crystal & space group & functional & elastic constant (C44) [GPa] & elastic constant (C55) [GPa] & elastic constant (C66) [GPa] & elastic constant (C15) [GPa] & elastic constant (C25) [GPa] & elastic constant (C35) [GPa] \\
\hline
monoclinic MgAu5 & #12 & r²SCAN & 24.0 & 20.3 & 27.8 & 8.7 & -7.1 & -1.4 \\